formula, space group, functional, remark, E_f [eV per atom]
AuRbCsBr₄, Pmmm, MS-PBEl, doubtful: it includes the strain energy of another functional's geometry, -1.13